DFT results

formula; symmetry; method; remark; result
ScCo4B4; P2/c; DFT-r2SCAN; the magnetic order is undecided; "largest atomic moment 0.39 μB; magnetisation 0.00 T; size of the spin polarisation at Fermi level 0.00 %; lead of parallel spins over the best other order -3 meV per magnetic atom"
Ag6Ga7O14; R-3; DFT-r2SCAN; -; "largest atomic moment 0.07 μB; magnetisation 0.03 T; size of the spin polarisation at Fermi level 13 %"
MoSi6PSe8S8; P1; r2SCAN+rVV10; the magnetic order is undecided; "largest atomic moment 0.66 μB; magnetisation 0.02 T; lead of parallel spins over the best other order 0.0 meV per magnetic atom"
NiMo2O7; P2_12_12; r2SCAN+U; -; "largest atomic moment 1.65 μB; magnetisation 0.00 T; lead of parallel spins over the best other order -3 meV per magnetic atom"
GdAg7ZnSn3Te4Se8; P1; r2SCAN+rVV10; the magnetic order is undecided; "largest atomic moment 6.98 μB; magnetisation 0.12 T; lead of parallel spins over the best other order 0.0 meV per magnetic atom"
Fe6Ga2BC; R-3m; DFT-r2SCAN; -; "largest atomic moment 2.38 μB; magnetisation 0.00 T; size of the spin polarisation at Fermi level 0.00 %; lead of parallel spins over the best other order -126 meV per magnetic atom"
GdCuHg2Cd12S16; I-42m; r2SCAN+rVV10; the magnetic order is undecided; "largest atomic moment 6.97 μB; magnetisation 0.10 T; lead of parallel spins over the best other order -1 meV per magnetic atom"
Mn2Os3Si; I4/mmm; DFT-r2SCAN; the magnetic order is undecided; "largest atomic moment 3.41 μB; magnetisation 0.89 T; size of the spin polarisation at Fermi level 98 %; lead of parallel spins over the best other order 4 meV per magnetic atom"
TiVO4; Pmm2; r2SCAN+rVV10; the magnetic order is undecided; "largest atomic moment 0.84 μB; magnetisation 0.18 T; size of the spin polarisation at Fermi level 100 %; lead of parallel spins over the best other order 0.0 meV per magnetic atom"
IrTaF9; P-1; r2SCAN+D4; the magnetic order is undecided; "largest atomic moment 0.44 μB; magnetisation 0.08 T; lead of parallel spins over the best other order 0.0 meV per magnetic atom"
NaScMg2Hf2; P-6m2; r2SCAN+rVV10; the magnetic order is undecided; "largest atomic moment 0.06 μB; magnetisation 0.03 T; size of the spin polarisation at Fermi level 2 %; lead of parallel spins over the best other order 0.2 meV per magnetic atom"
NaCrAs; P4/nmm; r2SCAN+rVV10; -; "largest atomic moment 3.08 μB; magnetisation 0.00 T; size of the spin polarisation at Fermi level 0.00 %; lead of parallel spins over the best other order -148 meV per magnetic atom"